First-principles data

Cd2AuGaS4 in I-42m was studied in derived from AFQMC on cohesion (with the RPA's size correction), where its correlation energy contribution to cohesion equals 1.38 eV atom⁻¹.
Within derived from AFQMC on cohesion (with the RPA's size correction), AgZn<sub>2</sub>InS<sub>4</sub> in I-42m, no. 121 is found to have a correlation energy contribution to cohesion of 1.34 eV atom⁻¹.